Simulation summary

| compound | space group | case | theory | remark | result |
|---|---|---|---|---|---|
| Pb2SSe | R-3m | (11-20) surface, 6.4 Å film | r2SCAN | doubtful: it includes the strain energy of another functional's geometry | surface energy σ 0.62 J/m² |
| CdHgZn2S4 | No. 156 | - | PBE | - | theoretical electronic band gap 0.82 eV |